[ωB97X-D3(BJ)] product-side complex in the gas-phase protolytic ligand exchange RuClF4 + HCl → RuCl2F3 + HF, on the quartet potential energy surface: H-F distance (bond that the reaction forms) = 0.94 Å, H-F Mayer bond order (bond that the reaction forms) = 0.90
[PW6B95-D3(BJ)//ωB97X-D3(BJ)] the gas-phase ligand exchange TiF4 + Ga(CH3)3 → Ti(CH3)F3 + Ga(CH3)2F (remark: not checked against measurements): reaction enthalpy at 298 K = 52.0 kJ/mol
[ωB97X-D3(BJ)] reactant adduct in the vapor-phase ligand-exchange step PtCl2(CO)2 + Ga(CH3)3 → Pt(CH3)Cl(CO)2 + Ga(CH3)2Cl, 2S+1 = 1: Pt-Cl distance (bond that the reaction breaks) = 2.30 Å, Pt-Cl Mayer bond order (bond that the reaction breaks) = 0.70, Ga-C distance (bond that the reaction breaks) = 1.98 Å, Ga-C Mayer bond order (bond that the reaction breaks) = 1.00, Pt-C distance (bond that the reaction forms) = 3.38 Å, Pt-C Mayer bond order (bond that the reaction forms) = 0.05
[rev-vdW-DF2//r2SCAN+rVV10] H-terminated Ge(001)-(2×1), reaction GeCl2(g) + H* → GeHCl2* (insertion in a surface bond) at a surface Ge atom, 2.56 nm² surface cell (remark: not checked against measurements): activation barrier (from the adsorbed state) = 1.17 eV, transition-state energy (relative to the separated reactants) = 0.54 eV, reverse barrier = 1.37 eV, overall barrier (largest rise from any state to a later one) = 1.17 eV